Simulation summary

compound	space group	theory	V/N [A^3/atom]
Ti3TaAl2	P-6m2	DFT-r2SCAN	16.6